HSE06 ΔSCF on r2SCAN+rVV10 geometries run on fluorinated m-HfO2(-111) at a coverage of 18.3 F atoms nm⁻², F atom (bonded to C, and to Hf of the surface) of intact adsorbed CHF3, at a coverage of 0.76/nm² (remark: not checked against measurements; the surface is metastable, as it has a lower form) finished: F 1s BE shift (reference: F attached to C in CHF3 vapor) = -0.36 eV
HSE06 on r2SCAN geometries run on non-crystalline In–Ga–Zn oxide with [In]:[Ga]:[Zn] = 2:1:2, In atom (neighbours O at 2.03, 2.07, 2.08 and 2.13 Å; nearest metal In at 3.08 Å; 2.61 Å from the defect) at an O vacancy (charge +2; the missing O was bonded to 1 In and 3 Zn; nearest metals Zn at 1.9 Å, Zn at 2.4 Å, Zn at 2.4 Å, In at 2.6 Å and Zn at 3.1 Å) (remark: such values missed their lab check, which had only other elements; a learned potential made the glass) finished: QCC C_Q for In-115 = 420 MHz, quadrupolar asymmetry = 0.48
PBEsol ΔSCF on r2SCAN+rVV10 geometries run on a-Al2O3 functionalized with OH at 7.2 groups/nm², C atom (bonded to 2 H, O and C; one of 4 alike) of intact adsorbed Si(OEt)4, at a coverage of 0.45/nm² (remark: its lab check passed, but had no case like this; one small patch, and a learned potential made the glass; the surface is metastable, as it has a lower form) finished: C 1s binding energy (referenced to the vacuum level of the adsorbate-free surface, calibrated to one measured line) = 292.01 eV
optB88-vdW//rev-vdW-DF2 run on RuCp2 adsorbed on Ru(10-15) precovered with 11.8 H per nm², 1.69 nm² of surface per periodic cell (remark: the same calculation in rev-vdW-DF2 missed its lab check on clean surfaces; an adsorbate's ring lies on the surface, and has nearly left its metal; an adsorbed state may be short-lived; it binds differently on the clean surface) finished: adsorption energy relative to that on the clean surface (positive = destabilized) = 1.32 eV
r2SCAN ΔSCF run on hexagonal BN, C_B–Be_B center, at the measured lattice, charge 0, atom: Be with 3 N at 1.53 to 1.59 Å, part of the defect (remark: such values missed their lab check, which had only other elements; functionals differ on Be's initial-state shifts) finished: Be 1s initial-state CLS vs. Be_B (q = -1) = 1.44 eV, final-state contribution to the Be 1s core-level shift relative to Be on the B site in charge state -1 = 0.00 eV
HSE06 run on zircon-type ZrSiO4, P_Si, charge 0, spin 1/2, about Cs symmetry, nucleus: P with 4 O at 1.52 to 1.55 Å, part of the defect, 3.69 Å from the atom with the most spin (remark: this charge is never the stable one; the isotropic part lacks core polarization) finished: ³¹P principal hyperfine coupling constant (smallest in magnitude) = -0.01 MHz, ³¹P A-tensor principal component of second-largest magnitude = -1.52 MHz, largest-magnitude principal value of the ³¹P hyperfine tensor = 7.56 MHz
LAK on r2SCAN geometries run on amorphous InGaZnO4 cooled from the melt at 270 K/ps, O atom (neighbours Ga at 1.88 Å (which has 4 O), Ga at 1.92 Å (4 O), In at 2.23 Å (4 O); 2.97 Å from the defect) at an O vacancy holding one H (charge 0; as H on metal; the missing O was bonded to 1 In and 2 Ga; nearest metals Ga at 1.7 Å, Ga at 1.7 Å, Zn at 2.9 Å, In at 3.4 Å and Zn at 3.5 Å) (remark: a learned potential made the glass; this form is never the stable one in HSE06) finished: s-projected atomic spin population (PAW sphere) = 0.006 electrons, p-electron spin moment of the atom within its PAW sphere = 0.056 electrons
RPBE on rescaled r2SCAN geometries run on orthorhombic IrSi (Pnma), F_i, F kicks out one Si and occupies its site, F2 partial pressure of 1 bar, neglecting compound formation (remark: not checked against measurements) finished: common logarithm of the equilibrium F-to-host atom ratio in solid solution at 100 °C = -17.0, common logarithm of the equilibrium F-to-host atom ratio in solid solution at 400 °C = -11.4, common logarithm of the equilibrium F-to-host atom ratio in solid solution at 800 °C = -8.7
HSE06 run on interstitial O near the SiO2/4H-SiC interfaces on both polar faces, interface 2, 4H-SiC(000-1) (C face) against a-SiO2, site 0.6 Å into the SiO2, nearest neighbours 2 Si for charge 0 and 2 Si for charge -2 (remark: one site in one model; a metastable level; includes a wider rearrangement of the stack; its rebonding leaves an atom further out short of a bond; the defect moves or rebonds away from this site; not converged with the cell's size; this method missed its lab check) finished: E(-1/-2) − EV in terms of the 4H-SiC valence band edge = 2.52 eV, -1/-2 transition level below the CBM of 4H-SiC = 0.61 eV, thermodynamic transition level ε(-1/-2) relative to the valence band maximum of amorphous SiO2 = 4.75 eV, thermodynamic transition level (-1/-2), energy below the conduction band minimum of amorphous SiO2 = 2.72 eV
LDA run on bilayer of GaSe-type Ga2SSe (S-Ga-Ga-Se from the bottom) on PtSe2 midway between AbC AccA and AbC BaaB stacking, stacking sequence read from the bottom up, capital letters denote anions, lattice-matched by strain (remark: not checked against measurements) finished: energy relative to AbC AccA stacking = 18.32 meV per unit cell, van der Waals gap (distance between facing atomic planes) = 3.054 Å, Δφ (electrostatic potential in vacuum, above minus below) = 337.6 mV
BEEF-vdW on rev-vdW-DF2 geometries run on clean Cu(100), ordered monolayer of the carboxylic acid C13H23F3O2 (R-COOH → RCOO* + ½ H2, R = 12,12,12-trifluorododecyl), molecular coverage 3.94 nm⁻², 1 per periodic cell (remark: not checked against measurements) finished: per-molecule reaction energy ΔEr (from the uncoated surface and gaseous reactant, ΔEr < 0 favorable) = -1.40 eV, bare-surface work function Φ0 = 4.73 eV
RPBE on rescaled r2SCAN geometries run on tetragonal NbAs (I4_1md), isolated 2.95 nm thick (001) slab, asymmetric slab of 20 atomic layers, ordered N adlayer (8.3 atoms/nm²) on the Nb-terminated top surface, 300 K, transport along the higher-conductivity in-plane <100> direction (remark: not checked against measurements) finished: width-normalized ballistic conductance = 8.39 G₀/nm, area-specific ballistic conductance G_bal/A = 0.219 ×10¹⁵ S/m², conductance per unit cross section relative to bulk in the ballistic limit = 4.09, relative conductivity σ/σ_bulk (constant-τ approximation, same τ for both) = 3.33, ballistic conductance ratio G/G_clean (same crystallographic direction) = 1.16
r2SCAN ΔSCF on r2SCAN+rVV10 geometries run on hydroxylated wurtzite ZnO(0001) (5.6 bridging OH/nm²), Cl atom (bonded to Zn of the surface; accepting an H bond from O) of reacted SiHCl3 (split into Cl2HSi (on O) and Cl (on Zn)), at a coverage of 0.92/nm² (remark: its lab check passed, but had no case like this; the slab has an unscreened polarization field; the slab's own field lowers the top's lines by roughly 0.2 eV against the substrate's; other products may be lower) finished: Cl 2p3/2 binding energy (referenced to the vacuum level of the adsorbate-free surface, calibrated to one measured line) = 201.28 eV
RPBE on r2SCAN geometries run on cubic Mo3Al (Pm-3n), Pt_Mo (remark: not checked against measurements) finished: dissolution energy of Pt with elemental bulk Pt and Mo as reference states = 0.29 eV
harmonic transition-state theory on r2SCAN+rVV10//rev-vdW-DF2 run on surface reaction AlCl2* → AlCl* + Cl* over η2-CuAl(001) (Al/Cu termination, b < c < a setting) (remark: the same calculation in rev-vdW-DF2 missed its lab check on barriers) finished: lg(k_fwd/s⁻¹) at 200 °C = 5.9, lg(k_fwd/s⁻¹) at 300 °C = 7.2, lg(k_fwd/s⁻¹) at 400 °C = 8.1, log10 kb (s⁻¹ per site, unit coverages) at 300 °C = 8.1
rev-vdW-DF2 run on CH3N(CH2)CH2CH2N(CH3)CH3(ads) on NiAl(100) with Al termination finished: shortest C–Al bond length between adsorbate and surface = 2.08 Å, shortest N–Al bond length between adsorbate and surface = 2.10 Å, d_max(C-N) within the adsorbate = 1.54 Å, d(C–C) in the adsorbate = 1.54 Å
ωB97M-V without VV10//ωB97X-D3(BJ) run on gaseous VPhCl3, name: trichloro(phenyl)vanadium (remark: not checked against measurements) finished: orientationally averaged static electronic polarizability = 23.3 Å^3
r2SCAN run on W_i in amorphous LaAlO3, charge +5 e, most stable site in each amorphous cell, cell-averaged (remark: a learned potential made the glass) finished: Bader charge of W = 2.74 e, total spin magnetic moment = 1 μB
PBEsol run on In monomer at an A step (square microfacet) on Os(0001) (remark: the same calculation in r2SCAN+rVV10 missed its lab check on barriers) finished: diffusion barrier for hops on the terrace above the step = 0.060 eV, hopping activation energy along the base of the step = 0.481 eV, barrier for adatom descent by rolling over the step edge, from the upper-edge site = 0.006 eV, Ehrlich–Schwöbel barrier via hopping (saddle-point energy at the step minus that on the terrace) = 0.063 eV
r2SCAN run on Si-doped AlAs (F-43m, 6.25% of Al sites substituted, 1.4×10²¹ cm⁻³), neutral dopants in a periodic supercell, undoped r2SCAN lattice parameters, without SOC (remark: not checked against measurements) finished: EF relative to the CB edge (undoped host, equal number of excess electrons, jellium countercharge) = 0.490 eV
HSE06 on r2SCAN geometries run on amorphous Ga-Zn oxide (Ga:Zn = 1:1), Zn atom (bonded to 5 O; to 6 O without the defect; 3.68 Å from the defect) at interstitial H (charge -1; as H on metal; nearest metals Zn at 1.7 Å, Zn at 1.7 Å, Ga at 2.6 Å, Ga at 3.0 Å and Zn at 3.4 Å) (remark: such values missed their lab check; a learned potential made the glass; the structure isn't a minimum in HSE06; usually not the lowest form at this charge) finished: ⁶⁷Zn NMR quadrupolar coupling parameter C_Q = -32.1 MHz
RPBE on r2SCAN geometries run on hexagonal Ti3SiC2 (P6_3/mmc), In diffusing by the vacancy mechanism, substitutional on the Si site, paired with V_Si (remark: not checked against measurements) finished: solute–vacancy binding enthalpy at 0 K (positive when the pair is bound) = -0.02 eV
r2SCAN ΔSCF on r2SCAN+rVV10 geometries run on hydroxylated anatase TiO2(001) surface (4.7 terminal OH/nm²), C atom (in C3H8O2Ti; bonded to H, O and 2 C) of the adsorbed product of the step (O)2Ti(OiPr)2* + H2O → (O)2Ti(OH)(OiPr)* + iPrOH (earlier: Ti(OiPr)4 binds at O-H and loses OiPr as iPrOH, then the grafted group loses OiPr as iPrOH to another O-H), at a coverage of 0.78/nm² (remark: its lab check passed, but had no case like this; the real surface's full reconstruction is left out; the product may have lower forms) finished: C 1s binding energy (referenced to the vacuum level of the adsorbate-free surface, calibrated to one measured line) = 291.59 eV
RPBE on rescaled PBEsol geometries run on hexagonal Co (P6_3/mmc), cleavage along a (0001) plane doped with Cr at Co sites, chromium sheet concentration 4.78/nm², equivalent to 1 in every 4 primitive planar cells, neutral supercell, split at an interlayer distance of 1.98 Å (remark: the same calculation in PBEsol missed its lab check) finished: change in relaxed work of separation per Cr atom (bulk-to-surface segregation energy, negative if embrittling) = 0.07 eV, relative change in relaxed cleavage energy compared with the pristine crystal = 1.4 %